Computed values

hydroxylated m-HfO<sub>2</sub>(-111) termination (per nm²: 2.3 terminal OH, 2.3 μ-OH, 2.3 H<sub>2</sub>O), surface Hf atom (bonded to 6 O; 2.1 Å below the surface's top heavy atom; one of 3 alike) / r²SCAN ΔSCF on r²SCAN+rVV10 geometries (remark: its lab check passed, but had no case like this; less sure for a transition metal in a compound) / Hf 4f7/2 CLS relative to the substrate component: 0.27 eV / initial-state part of BE(Hf 4f7/2) − BE(substrate Hf 4f7/2): 0.12 eV / Hf 4f7/2 final-state shift vs. the substrate line: 0.15 eV